L21 InAu$_{2}$Th, (1 1 1) slab, terminated by In over Au
functional: r²SCAN
work function: 4.4 eV

cubic dizirconium carbide, (1 1 0) slab, terminated by a half layer of C over Zr
functional: r²SCAN
work function: 3.5 eV

Ru$_{3}$Ba$_{6}$O$_{14}$ [P3], (0001) slab, terminated by a half layer of O over 3 O
functional: r²SCAN
work function: 3.8 eV

In$_{6}$PdRhBa$_{2}$ [Immm], (1 0 1) slab, terminated by 2 In over In
functional: r²SCAN
work function: 3.3 eV